Compound  System  Method  Remark  Result
amorphous ternary oxide containing indium and zinc in a mole ratio of 5 to 1  O atom (of a hydroxyl; neighbours In at 2.18 Å (which has 6 O), In at 2.19 Å (5 O), In at 2.32 Å (6 O); H at 0.983 Å; 0.98 Å from the defect) at interstitial H (charge +1; as a hydroxyl; nearest metals Zn at 2.3 Å, In at 2.4 Å, In at 2.4 Å, In at 2.6 Å and In at 3.7 Å), 1 eV broadening, energy scale calibrated to ZnO's measured peak  LAK with a full core hole on r2SCAN geometries  such values missed their lab check; a learned potential made the glass  X-ray absorption onset E_onset at the O K edge (0.25 Mb criterion) 533.18 eV; O K-edge absorption centroid position in the 528–548 eV window 539.48 eV; position of the 1st of 2 absorption peaks at the O K edge 535.9 eV; position of the 2nd of 2 oxygen K-edge absorption peaks 540.5 eV
low-density a-InGaZnO4 model with ρ = 5.53 g·cm⁻³  O atom (neighbours Zn at 1.98 Å (which has 4 O), Zn at 2.00 Å (4 O), In at 2.16 Å (5 O), In at 2.20 Å (6 O)), defect-free, quenched sample 7, 1 eV broadening, energy scale calibrated to ZnO's measured peak  r2SCAN with a full core hole  such values missed their lab check; a learned potential made the glass  X-ray absorption onset E_onset at the O K edge (0.25 Mb criterion) 532.16 eV; O K-edge absorption centroid position in the 528–548 eV window 538.16 eV; position of the 1st of 2 absorption peaks at the O K edge 534.0 eV; position of the 2nd of 2 oxygen K-edge absorption peaks 536.4 eV
amorphous ternary oxide containing indium and gallium in a mole ratio of 2 to 1  O atom (neighbours Ga at 1.82 Å (which has 5 O), Ga at 1.91 Å (6 O), In at 2.15 Å (6 O)), defect-free, quenched sample 3, 1 eV broadening, energy scale calibrated to ZnO's measured peak  LAK with a full core hole on r2SCAN geometries  such values missed their lab check; a learned potential made the glass  X-ray absorption onset E_onset at the O K edge (0.25 Mb criterion) 532.11 eV; O K-edge absorption centroid position in the 528–548 eV window 539.09 eV; position of the 1st of 2 absorption peaks at the O K edge 534.9 eV; position of the 2nd of 2 oxygen K-edge absorption peaks 539.6 eV
a-In–Ga–Zn–O with cation ratio In:Ga:Zn = 3:2:1  O atom (neighbours Ga at 1.84 Å (which has 4 O), Ga at 1.92 Å (5 O), In at 2.08 Å (6 O)), defect-free, quenched sample 3, 1 eV broadening, energy scale calibrated to ZnO's measured peak  LAK with a full core hole on r2SCAN geometries  such values missed their lab check; a learned potential made the glass  X-ray absorption onset E_onset at the O K edge (0.25 Mb criterion) 532.17 eV; O K-edge absorption centroid position in the 528–548 eV window 538.86 eV; position of the 1st of 4 absorption peaks at the O K edge 534.0 eV; position of the 2nd of 4 oxygen K-edge absorption peaks 535.9 eV; O K-edge photoabsorption peak location (no. 3 of 4) 538.3 eV; position of the 4th of 4 absorption peaks at the O K edge 541.8 eV